Calculated properties

saturated AlN(10-10) with one Al–OH bond per topmost Al and one N–H bond per topmost N, band of the rock of CH3 bonded to N (the highest in wavenumber of 3 such; 3 modes per cell) at the reacting site after the step O-H* + Hf(NMe2)4 → O-Hf(NMe2)3* + HNMe2, 0.9 nm² surface cell by DFT (PBEsol) (remark: the product may have lower forms) -> intensity-weighted band centre (harmonic) 1224 cm^-1
α-cristobalite SiO2(101) with 4.9 single silanols per nm², band of the O-H stretch of hydrogen-bonded OH bonded to Si (the lower in wavenumber of 2 such; one mode per cell) at the reacting site after the step O-Ru(C5H5)(CO)2* + H2O → O-Ru(OH)(CO)2* + CpH (earlier: RuCpEt(CO)2 binds at O-H and loses Et as C2H6), 1.6 nm² cell by rev-vdW-DF2 (remark: such values missed their lab check in r2SCAN+rVV10; the product may have lower forms) -> vibrational frequency in the harmonic approximation 2635 cm^-1